{"compound": "Pt5Cu3", "space_group": "R-3m", "method": "DFT (LDA)", "DOS near EF (about ±0.4 eV) [states/eV per atom]": 0.748}
{"compound": "Zr15C11NO3", "space_group": "Cm", "method": "r²SCAN+SOC", "DOS near EF (about ±0.4 eV) [states/eV per atom]": 0.288}